{"compound": "AsCrInO₆", "space_group": "P4₂nm", "method": "r²SCAN+U", "B/G": 2.60, "longitudinal acoustic velocity [km/s]": 7.45, "transverse acoustic velocity [km/s]": 3.75, "average speed of sound [km/s]": 4.21, "Debye temperature [K]": 575, "minimum lattice thermal conductivity [W m⁻¹ K⁻¹]": 1.7}